First-principles data

r2SCAN+SOC run on YZr₂N₃ (I4/mmm) finished: near-Fermi-level density of states (DOS, window half-width ≈ 0.2 eV) = 0.260 states/eV per atom
DFT-HSE06 run on TiMnTe₄ (P-3m1), at a pressure of 1.5 GPa finished: calculated Eg = 0.00 eV
DFT-PBEsol run on Ti₃Cu (Immm) finished: lowest ω_opt(Γ) (< 0 if imaginary) = 108.0 cm⁻¹
DFT-PBEsol run on Sr₂PtZn (R3m) finished: lowest ω_opt(Γ) (< 0 if imaginary) = 76.20 cm⁻¹, phonon resistivity ρph perpendicular to c at T = 300 K = 16.85 μΩ-cm, c-axis electron-phonon resistivity at 300 K = 18.39 μΩ-cm, dimensionless electron–phonon coupling λel-ph = 0.198, mean free path le of conduction electrons at 300 K = 12.90 nm